DFT results

We ran ωB97M-V/SMD//B3LYP-D4 on the fourth transition state in the aqueous cleavage of the Si-O bond of Si(OH)3-OB(OH)3⁻ (a cluster model of borosilicate glass) by HF with HCl (3 further explicit waters, etchant at 1 mol/L, its parts already together, associative path; at this point: H transfer) and found that its Wiberg bond index (WBI) for the Si-O bond to the departing group is 0.43, its IAO charge on the central Si atom is 1.93 e and its IAO partial charge of the leaving oxygen atom is -0.75 e. When C on Si's site with added H near the interface of SiO2 on the polar faces of 4H-SiC (6.4 Å into the 4H-SiC from interface 2, the C face, (000-1), of 4H-SiC against SiO2) is calculated with HISS (remark: one site in one model; not checked against measurements), the energy cost of removing the bound H as a free atom with EF at the conduction band edge of 4H-SiC is 2.35 eV. We ran LAK ΔSCF on r2SCAN geometries on an N atom (bonded to 6 Ti at 2.09 to 2.17 Å; 2.9 Å from the defect's centre; 2.1 Å into the electrode from the electrode's outer plane against the amorphous HfO2) at O on N's site (in the electrode's outer plane against the amorphous HfO2) in a stack of amorphous HfO2 and amorphous SiO2 between TiN(001) electrodes with 1.7 more O per nm² (remark: atoms' shifts narrowly missed their lab check; one small model of the interface; the stack has a lower, rebuilt form) and found that its N 1s core-electron binding energy (CEBE) from the Fermi level, with one-line calibration to experiment is 397.25 eV and its N 1s XPS chemical shift from the mean line of the electrode interior in the defect-free stack is 0.13 eV. When the reaction AsH2C(CH3)3(g) → AsHC(CH3)3* + H* (dissociative adsorption) at the two atoms of one dimer (bare As and bare As) on clean GaAs(001)(2×4)-β2 (at a top dimer, A_cell = 2.55 nm²) is calculated with r2SCAN+rVV10 (remark: not checked against measurements), the reaction energy relative to the separated reactants is 1.17 eV and the product energy referenced to the separated reactants, at the energetically preferred site found is -0.80 eV. We ran ωB97X-D3(BJ) on the gas-phase protolysis MoO(NH2)2Cl2 + NH3 → MoO(NH2)3Cl + HCl and found that its reaction entropy change ΔS at 298 K and a pressure of 1 bar is -12.1 J/(mol K) and its ΔZPVE from reactants to products is -10.4 kJ/mol. When CH2CCHNH2* dissociating to CH2CCHNH* + H* on Al/Cu-terminated θ-CuAl2(101) is calculated with RPBE//rev-vdW-DF2 (remark: not checked against measurements), the energy of reaction with all species adsorbed separately is -0.39 eV. When the band of the antisymmetric C-H stretch of CH3 bonded to Si (2 modes per cell) at the reacting site after the step SiH3CH3(g) → SiH2CH3* + H* (at two bonded surface atoms (bare Ge and bare Ge)) on otherwise hydrogen-terminated Si(110) surface (1.3 nm² surface cell) is calculated with DFT-PBEsol (remark: the product may have lower forms), the mean length of the bonds involved in the stretch is 1.103 Å. When a surface Mo atom (bonded to 10 Mo, and to Al of the adsorbate; level with the adsorbate-free surface's top heavy atom) beside intact adsorbed AlHMe2 on bare Mo(110) (coverage 0.89 per nm²) is calculated with r2SCAN ΔSCF on r2SCAN+rVV10 geometries (remark: its lab check passed, but had no case like this; partly dissociated, with a bond stretched by over 18%; at best metastable, as a reacted form is lower), the EB(Mo 3d5/2) (EF = 0, calibrated to one experimental line) is 227.60 eV, the Mo 3d5/2 core-level shift with respect to the substrate line is -0.30 eV, the Mo 3d5/2 initial-state shift vs. the substrate line is -0.21 eV and the core-hole screening contribution to the Mo 3d5/2 BE shift relative to the substrate signal is -0.09 eV.